| Crystal | Space group | System | Method | Remark | Work function φ [eV] |
|---|---|---|---|---|---|
| AlPt5 | P4/mmm | (110) face, 9.8 Å thick film | mBEEF | - | 5.5 |
| HfTiNbPd | P4mm | (110) surface, 11.5 Å film | DFT-r2SCAN | - | 4.1 |
| BiSb2GaSe6 | - | Cd_{Ga} in a sheet, substituted fraction x = 1/4 | SOGGA | doubtful | 5.4 |
| Sn2V | P6422 | (0001) face, 12.1 Å thick film | DFT-PBEsol | doubtful | 4.2 |
| Bi2Te3-type In2Te3 | - | 2D sheet, 2 ML | DFT (LDA) | - | 5.5 |
| HfZrB4 | P6/mmm | (11-20) surface, 9.4 Å film | DFT-PBEsol | - | 4.2 |
| SnAgPd4 | C2/m | (100) face, 4.2 Å thick film | DFT-PBEsol | - | 4.7 |
| Ag4Al3 | C2/m | (110) surface, 8.3 Å film | HSE12s | - | 4.2 |